Computed values

| Formula | System | Theory | Remark | Result |
|---|---|---|---|---|
| a C dangling bond (backed by three Si) near the interface of SiO2 on the polar faces of 4H-SiC | 0.8 Å into the 4H-SiC from interface 2, the C face, (000-1), of 4H-SiC against SiO2, total charge -1, reaction: C-H → bare C + H in a nearby bond | DFT-HSE06 | one path at one site in one model; the bonds that change differ from those named; this method missed its lab check | barrier for the forward reaction 2.93 eV; E_a,rev 2.22 eV; reaction energy ΔE_r (E_FS − E_IS) 0.71 eV |
| terminal O atom attached to only one Al near the a-Al₂O₃/monolayer WSe₂ heterointerface | 1.1 Å into the amorphous Al2O3 from interface 2, total charge 0, reaction: O-H → bare O + H on a nearby anion | r2SCAN+rVV10 | one path at one site in one model; not checked against measurements | barrier for the forward reaction 0.93 eV; E_a,rev 0.13 eV; reaction energy ΔE_r (E_FS − E_IS) 0.80 eV |
| Si dangling bond with one O and two Si back-bonds near the interface of SiO₂ on Si(001) (model 3) | 0.7 Å into the Si from interface 2, total charge 0, reaction: Si-H + HF → Si-F + H2 | r2SCAN+rVV10 | one path at one site in one model; an end point may not be fully relaxed; not checked against measurements | barrier for the forward reaction 1.22 eV |
| intact Si–O bond close to the interface of SiO₂ on Si₀.₇₅Ge₀.₂₅(001) strained to the Si lattice | 0.8 Å into the amorphous SiO2 from interface 1, total charge 0, reaction: among the atoms of Si-O + HCl, a step that breaks Cl-H and forms Si-Cl and O-H | HISS | one path at one site in one model; a more direct path may be much lower; not checked against measurements | barrier for the forward reaction 1.40 eV; E_a,rev 0.10 eV |